| formula | space group | case | functional | remark | calculated bandgap [eV] | experimental value |
|---|---|---|---|---|---|---|
| rhombohedral BiTe3Y | R3m | freestanding sheet, 2-layer | HSE06@PBE | - | 0.86 | - |
| tetragonal Al4CuRh(100) slab | I422 | t_film = 12.0 Å | PBEsol | - | 0.00 | - |
| α-quartz O2Si | P3221 | - | GW (G0W0 from PBE) | - | 8.83 | band gap = 8.9 eV (hexagonal, direct) |
| monoclinic ordered Ta1.5Nb0.5O5 | Pm | - | PBEsol | - | 2.79 | - |
| trigonal AsGaInN(11-20) slab | P3m1 | t_film = 5.6 Å | PBE | - | 0.49 | - |
| GeSe2 | I-42d | (110) surface, 12.8 Å film | LDA | - | 1.37 | bulk GeSe2 (amorphous): optical gap = 2.18 eV (298 K, Tauc gap) |
| rhombohedral AlCu(10-10) slab | R-3m | t_film = 6.4 Å | PBE | - | 0.00 | bulk AlCu (C2/m): band gap = 0 eV (metallic, no gap) |
| rhombohedral O2SrZr(11-20) slab | R3m | t_film = 7.3 Å | HSE06@PBE | doubtful: the step to a band edge, which was taken from another method's bands, may not hold here | 0.24 | - |